DFT results

Calculations on Na2CrO2 in P-3m1 with DFT (r2SCAN) yield a calculated bandgap of 0.00 eV.
With r2SCAN with spin-orbit coupling, we obtain for Bi2OS2 in P4/nmm an Eg (r2SCAN+SOC) of 0.52 eV.